Calculated properties

W adatom on the bcc W(111) surface, unreconstructed surface by RPBE (remark: not checked against measurements; this ideal face wouldn't be stable in equilibrium) => formation energy, with the bulk as the reference state 0.15 eV
Cu (Fm$\bar{3}$m, No. 225), cleavage along a (111) plane doped with Hf at Cu sites, Hf areal density 4.52 nm⁻², i.e. 1 per 4 in-plane primitive cells, uncharged cell, interlayer spacing 2.06 Å at the cut by RPBE on rescaled r²SCAN geometries (remark: not checked against measurements) => energy per unit cross-sectional area to cleave into two relaxed surfaces 2.14 J/m²
α-cristobalite SiO2(101) with 4.9 single silanols per nm², etch step (*O)3Zr(OH) + HF(g) → (*O)3ZrF + H2O(g) (HF replacing OH; Zr in place of the reacting Si atom), 1.63 nm² cell by r²SCAN+rVV10 (remark: not checked against measurements) => reaction energy from separated reactants to separated products -0.51 eV, reaction energy ΔE$_r$ (free reactants to adsorbed products, desorption excluded) -1.25 eV, energy required to desorb the volatile reaction product 0.74 eV
anatase TiO$_2$, Cu$_{\mathrm{Ti}}$ by r2SCAN meta-GGA (remark: the spin is unsure; this charge state isn't settled) => Cu site-projected magnetic moment inside the PAW augmentation sphere, defect charge -1 0.98 Bohr magnetons, Cu site-projected magnetic moment inside the PAW augmentation sphere, defect charge -2 0.67 Bohr magnetons